{"compound": "the gas-phase reaction Ga(vinyl)Cl2 → GaHCl2 + C2H2", "method": "transition-state theory on PBE0-D3(BJ)", "remark": "not checked against measurements", "log10 k_uni (s⁻¹) in the high-pressure limit at 200 °C": -15.2, "log10 k_uni (s⁻¹) in the high-pressure limit at 300 °C": -10.2, "log10 k_uni (s⁻¹) in the high-pressure limit at 400 °C": -6.6}
{"compound": "gas-phase abstraction Ir(EtCp)(chd) + OH → Ir(cyclo[CH2CHCHCHCHCH])(EtCp) + H2O", "system": "chd: 1,3-cyclohexadiene", "method": "ωB97X-D3(BJ)", "S(TS) − S(separated reactants) at 298 K and 1 bar on the doublet spin surface [J/(mol K)]": -141.3, "zero-point vibrational energy contribution to the enthalpy of activation from separated reactants along the doublet path [kJ mol⁻¹]": -3.6}
{"compound": "a-SiO2 surface at a coverage of 4.1 OH/nm²", "system": "band of the symmetric Si-Cl stretch of Cl bonded to Si (mixed with the torsion of OH bonded to Si; skeletal bend at Si bonded to two Cl and two O; one mode per cell) at the reacting site after the step O-H* + O-SiCl3* → (O)2SiCl2* + HCl (earlier: SiCl4 binds at O-H and loses Cl as HCl), cell area 1.5 nm²", "method": "rev-vdW-DF2", "remark": "not checked against measurements; one small patch, and a learned potential made the glass; the product may have lower forms; less sure, as it couples to atoms that were held", "IR intensity per cell with the field normal to the surface [km/mol]": 47}
{"compound": "a-C:H (36 at.% H, C96H54)", "system": "one He atom, guest in the most stable position of one cell, its centre 2.37 Å from the nearest atom of the empty glass, nearest guest–host pair He–H at 2.40 Å", "method": "rev-vdW-DF2 on r2SCAN+rVV10 geometries", "remark": "not checked against measurements; the glass is a bond-switching model", "binding energy of the dissolved species in the host (free gas as zero, negative if bound) [eV]": 0.01}
{"compound": "Si0.5Ge0.5(100)-(2×1):H with one H per dimer atom", "system": "O atom (in C3H7O; bonded to C, and to Si of the surface) of reacted acetone (turned into C3H7O (with H from the slab, on Si)), θ = 0.82 nm⁻²", "method": "r2SCAN ΔSCF on r2SCAN+rVV10 geometries", "remark": "one random arrangement of the alloy; other products may be lower", "O 1s binding energy (referenced to the vacuum level of the adsorbate-free surface, calibrated to one measured line) [eV]": 536.10}
{"compound": "cyclo[CH(SiCl3)CHCHCHCH] adsorbed on Ni/Si-terminated NiSi(010) (axes b < a < c)", "method": "rev-vdW-DF2", "remark": "this method missed its lab check on binding energies", "harmonic free energy of adsorption at 10 Pa and 200 °C [eV]": -0.77, "harmonic free energy of adsorption at 10 Pa and 300 °C [eV]": -0.45, "harmonic free energy of adsorption at 10 Pa and 400 °C [eV]": -0.14}
{"compound": "bare Ta(110)", "system": "ordered monolayer of the carboxylic acid C5H10O2 (R-COOH → RCOO* + ½ H2, R = butyl), 4.35 molecules per nm², 1 per cell", "method": "BEEF-vdW on rev-vdW-DF2 geometries", "remark": "not checked against measurements; a carboxylate has bent over, and binds through its carbon too", "SAM formation energy per molecule vs the unfunctionalized surface and gas-phase precursor (negative if exothermic) [eV]": -2.99}
{"compound": "one Ir atom on defect-free freestanding single-layer 1H-MoTe2", "method": "HSE06+rVV10 on r2SCAN+rVV10 geometries", "remark": "the same calculation in r2SCAN+rVV10 missed its lab check", "E_sheet + E_free atom − E_sheet+atom at the most stable site [eV]": 5.77, "saddle-point energy for permeation relative to the free atom [eV]": -2.94}
{"compound": "the aqueous cleavage of the Y-O bond of Y(OH)2(H2O)-OSi(OH)3 (a cluster model of a silicate of Y) by HF with H3O⁺", "system": "3 further explicit waters, etchant at 1 mol/L, its parts already together, a path on which the metal first binds the new group", "method": "ωB97M-V/C-PCM//B3LYP-D4", "remark": "this method missed its lab check; includes the metal's uptake of water; the metal may hold too few waters; forms with a further bridge, which can be much lower, were left out", "ΔG of the reactant complex vs. separated reactants (25 °C) [kJ mol⁻¹]": -165.2, "ΔG‡(TS1) vs. separated reactants (Y–F formation, 25 °C) [kJ mol⁻¹]": -159.9, "Gibbs free energy of the first intermediate (bond intact, new non-water ligand on the metal) relative to the separated reactants at 25 °C [kJ mol⁻¹]": -229.8, "relative Gibbs energy ΔG of INT2 (bond uncleaved, incoming non-water group bound to the metal, 25 °C, separated reactants as zero) [kJ mol⁻¹]": -157.1, "ΔG of the product complex vs. separated reactants (25 °C) [kJ mol⁻¹]": -158.3}
{"compound": "hydrogen-covered silicon (001)-2×1 surface with its in-plane lattice parameter changed by −3.0%", "system": "neutral As atom on Si's site, 2.22 nm² surface cell", "method": "rev-vdW-DF2//r2SCAN+rVV10", "remark": "r2SCAN+rVV10 missed its lab check", "sixth-layer segregation energy, referenced to the ninth layer, negative if favourable [eV]": 0.01, "segregation energy from the ninth atomic layer to the top atomic layer, with that site's H gone to the gas as ½ H2 (negative if favourable) [eV]": -0.84}
{"compound": "amorphous In-Zn oxide (In:Zn = 1:2)", "system": "Zn atom (bonded to 3 O; to 4 O without the defect; 2.44 Å from the defect) at an O vacancy (charge 0; the missing O was bonded to 1 In and 3 Zn; nearest metals In at 1.3 Å, Zn at 1.7 Å, Zn at 2.4 Å, Zn at 2.6 Å and Zn at 3.5 Å)", "method": "HSE06 on r2SCAN geometries", "remark": "such values missed their lab check; a learned potential made the glass", "QCC C_Q for Zn-67 [MHz]": 33.0}
{"compound": "tetragonal TiH2", "system": "cell and coordinates from the r²SCAN meta-GGA", "method": "HSE06 + Boltzmann transport with a constant mean free path", "remark": "the same calculation in r2SCAN missed its lab check", "single-band carrier concentration at 295 K from the absolute value of the mean R_H [×10²² cm⁻³]": 1.95, "Hall mobility per nm of mean free path at 295 K [cm2/V·s]": 1.96}
{"compound": "pair of bare Mo(110) and, as its reference, amorphous HfO2 with 6.7 OH/nm²", "system": "initial uptake of MoCl5 after the inhibitor butanal (100 Pa; a layer with a one-molecule gap in each cell wherever it stays), precursor pressure of 10 Pa", "method": "transition-state theory on rev-vdW-DF2//r2SCAN+rVV10 (no better than guessing on published processes)", "remark": "this method missed its lab check on sticking probabilities; first steps on ideal surfaces, not a film's selectivity; one patch of a glass that a learned potential made; the limits are for a further step that takes 1 s or no time; this approach missed its lab check on selectivity; uptake on HfO2 is rough; uptake on Mo(110) is rough", "lower limit of log10 of the uptake-rate ratio Mo(110)/HfO2 at 250 °C": -5.7, "lower limit of log10 of the uptake-rate ratio Mo(110)/HfO2 at 400 °C": -5.5, "lower limit of log10 of the uptake-rate ratio Mo(110)/HfO2 at 550 °C": -6.4, "upper bound on log10 of the uptake-rate ratio, Mo(110) to HfO2, at 250 °C": 0.0, "upper bound on log10 of the uptake-rate ratio, Mo(110) to HfO2, at 400 °C": 0.0, "upper bound on log10 of the uptake-rate ratio, Mo(110) to HfO2, at 550 °C": -0.2}
{"compound": "OsTa2B2", "space_group": "P4/mnc", "system": "cell and coordinates from the r²SCAN meta-GGA", "method": "PBEsol", "(ρ₀λ)_a, constant mean free path [×10⁻¹⁶ Ω m²]": 18.1, "ρ₀λ product along c (constant mean free path approximation) [×10⁻¹⁶ Ω m²]": 16.6, "ρλ product (constant mean free path, from the direction-averaged conductivity) [×10⁻¹⁶ Ω m²]": 17.6}
{"compound": "gaseous BMe(NH3)", "system": "name: ammine(methyl)boron", "method": "binary-encounter-Bethe (BEB) theory on Hartree-Fock orbitals with an ωB97M-V threshold", "remark": "not checked against measurements", "total electron-impact ionization cross section at 50 eV [Å²]": 9.16, "total electron-impact ionization cross section at 70 eV [Å²]": 9.31, "total electron-impact ionization cross section at 100 eV [Å²]": 8.79, "total electron-impact ionization cross section at 200 eV [Å²]": 6.71, "total electron-impact ionization cross section at 500 eV [Å²]": 3.84, "total electron-impact ionization cross section at 1000 eV [Å²]": 2.30}
{"compound": "non-crystalline In–Ga–Zn oxide with [In]:[Ga]:[Zn] = 1:1:2", "system": "O atom (bonded to 1 In and 2 Ga; 3.38 Å from the defect) at interstitial H (charge -1; as a hydroxyl; nearest metals Ga at 2.4 Å, In at 2.7 Å, In at 2.8 Å, Zn at 3.0 Å and In at 3.0 Å)", "method": "r2SCAN", "remark": "such values missed their lab check; a learned potential made the glass; it may ionize in a larger cell; metals trap two of the electrons, and in HSE06 such forms are almost never as stable as charge +1; includes a lasting rearrangement of the glass", "C_Q (e²qQ/h) of ¹⁷O [MHz]": 5.25, "electric field gradient asymmetry parameter": 0.51}
{"compound": "normal Al-O bond near the interface of a-Al2O3 on a-In3GaZn2O8", "system": "2.8 Å into the amorphous Al2O3 from interface 2, total charge 0, reaction: Al-O + H2 → Al-H + H-O", "method": "HSE06", "remark": "one path at one site in one model; not checked against measurements", "forward barrier height [eV]": 0.56}
{"compound": "amorphous indium gallium oxide (In:Ga = 3:1 in atomic ratio) with interstitial oxygen", "system": "peroxo site, q = 0 geometry: d(O–Ga) = 1.95 Å, d(O–In) = 2.22 Å, d(O′–Ga) = 1.93 Å, d(O′–In) = 2.33 Å, E_F = E_C, vs. ½O2", "method": "r2SCAN", "remark": "a learned potential made the glass; not checked against measurements, and a related check on crystals missed; a single hole may be bound too weakly; one site in one model", "E_form, charge state -1 [eV]": 0.67}
{"compound": "the gas-phase ligand exchange Ru(CH3)Cp(CO)2 + AlH3 → RuHCp(CO)2 + AlH2(CH3)", "method": "r2SCAN-D4//ωB97X-D3(BJ)", "remark": "not checked against measurements", "enthalpy of activation at 298 K (singlet pathway, from separated reactants) [kJ mol⁻¹]": 71.2}
{"compound": "bare W(110)", "system": "HfCl4 adsorbed on a full inhibitor layer of trimethylamine (bound by NMe3 → C3H8N* + ½ H2; 3.4 per nm²), less one molecule per cell,, 1.48 nm² cell", "method": "transition-state theory on optB88-vdW//r2SCAN+rVV10", "remark": "not checked against measurements; with estimated vibrations", "E_a(molecular desorption, 250 °C) in the Arrhenius rate law [eV]": 0.55, "log10 of the rate coefficient for molecular desorption in s⁻¹ at 150 °C": 9.9, "log10 of the rate coefficient for molecular desorption in s⁻¹ at 250 °C": 11.2, "log10 of the rate coefficient for molecular desorption in s⁻¹ at 350 °C": 12.0}
{"compound": "clean Ru(0001)", "system": "AlCl3 adsorbed on a full inhibitor layer of butanethiol (bound by BuSH → C4H9S* + ½ H2; 5.7 per nm²), surface cell area 1.57 nm², p = 10 Pa", "method": "transition-state theory on optB88-vdW//r2SCAN+rVV10", "remark": "not checked against measurements; with estimated vibrations", "log10 θ_eq of the intact molecule at 250 °C, neglecting reactions": -8.2}
{"compound": "amorphous Si2N2O slab bearing 1.7 NH2, 3.4 OH and 3.4 NH per square nanometer of surface", "system": "band of the rock of NH2 bonded to Si (mixed with the motion of the slab's own bonds; the higher in wavenumber of 2 such; one mode per cell), cell area 1.2 nm²", "method": "r2SCAN+rVV10", "remark": "one small patch, and a learned potential made the glass", "share of the assigned vibration in the band [%]": 54}
{"compound": "w-AlN:Sc with Sc at 25% of cation sites", "system": "(0001) layer, +3% biaxial strain, one quasi-random Al36Sc12N48 structure, lowest polarization-inversion path found with no constraint on the path, 48 formula units", "method": "r2SCAN", "remark": "not checked against measurements", "energy barrier to polarisation reversal, ΔE_b [meV per formula unit]": 55.5}
{"compound": "intermediate in the aqueous cleavage of the Si-H bond of SiH-H on an edge of a ten-atom cage cut from silicon and capped with H, as on a (100) face (a cluster model of silicon) by HF2⁻", "system": "3 further explicit waters, etchant at 1 mol/L, associative path; at this point: adduct", "method": "ωB97M-V/SMD//B3LYP-D4", "Si(central)–H(leaving) Wiberg index": 0.87, "charge of the central Si in Knizia's intrinsic atomic orbital scheme [e]": 0.59, "IAO partial charge of the leaving hydrogen atom [e]": -0.18, "WBI(Si–F, new bond)": 0.31}